Simulation summary

Within the RPA on two polymorphs, barite-type anhydrous calcium sulfate is found to have a change in the energy above the starting phase on going from DFT to RPA of 0.0 meV/atom and a RPA energy relative to the starting structure of 0.0 meV/atom.